* gaseous FeF2(CO)4⁻, doublet, rearranged, anion of: tetracarbonyldifluoroiron: ωB97X-D3(BJ) d_min(Fe–F) 1.908 Å, d_min(Fe–C) 1.776 Å